{"formula": "bare Ru(0001)", "case": "reaction Ru(cymene)(chd) → C16H21Ru* + H* (by C-H scission; Ru(cymene)(chd) = (1,3-cyclohexadiene)(p-cymene)ruthenium) at a full inhibitor layer of (dimethylamino)trimethylsilane (bound by SiMe3(NMe2) → SiC5H14N* + ½ H2; 1.9 per nm²), 1.57 nm² cell", "xc": "r2SCAN+rVV10", "remark": "the inhibitors move aside, over an unknown barrier", "QTAIM charge of the reacting Ru atom at the transition state [e]": 0.10, "QTAIM charge of the reacting C atom at the transition state [e]": -0.23, "QTAIM charge of the reacting H atom at the transition state [e]": -0.07}